DFT results

Compound & Space group & System & Functional & Remark & Work function [eV] \\
\hline
SrCuGa2Al & I-4m2 & (100) surface, 4.2 Å film & DFT-r2SCAN & - & 3.29 \\
Y6GaAs2 & - & thin film exposing the (10-10) face, about 14 Å thick, orientation given in the ordered crystal's axes, with lutetium in place of the outermost yttrium & HSE12s & - & 2.96 \\
WCrO4(010) slab & Cmmm & t_film = 6.7 Å & DFT-r2SCAN & not the ground state & 4.96 \\
alpha-molybdenum monoboride(100) slab & - & t_film = 7.8 Å & r2SCAN+SOC & - & 4.36 \\
UHg2(10-10) slab & P6/mmm & t_film = 8.8 Å & HSEsol & - & 4.50 \\
BaAg4Zn4 & I4/m & (101) surface, 8.1 Å film & SG4 & - & 3.45 \\
CuPSe(001) slab & Pnma & t_film = 10.7 Å & r2SCAN-L & - & 5.11 \\
Mn3Sn(10-10) slab & P63/mmc & t_film = 13.9 Å & DFT-HSE06 & doubtful & 4.41 \\
InGa3AsSb3(010) slab & Cm & t_film = 11.0 Å & DFT-r2SCAN & - & 4.39 \\
BaIrGa2(10-10) slab & R-3m & t_film = 12.3 Å & DFT-PBEsol & - & 3.33 \\
Sc3GaO(10-10) slab & P63/mmc & t_film = 21.0 Å & DFT-r2SCAN & - & 3.97 \\
Ru3CoAl4 & - & (100) film, about 8 Å thick ({110} on the underlying cubic axes), with Si for the outermost Al & DFT-r2SCAN & - & 4.82 \\
ScHfIrPd & F-43m & (110) surface, 4.6 Å film & DFT-PBEsol & - & 3.74 \\
V2CuGa(001) slab & P21/m & t_film = 8.3 Å & DFT (LDA) & - & 5.23 \\
HfZr4Zn & P4/mmm & (110) surface, 8.9 Å film & DFT-HSE06 & - & 3.85 \\
HfTa4Ir5 & P4/mmm & (110) surface, 4.1 Å film & DFT-PBEsol & - & 4.39 \\